Crystal; Space group; Functional; ΔE_f [eV per atom]
Ta8Te3; R-3m; rev-vdW-DF2; 0.35
orthorhombic Ba₂CdBi₂; Cmc2₁; GGA-PBEsol; -0.79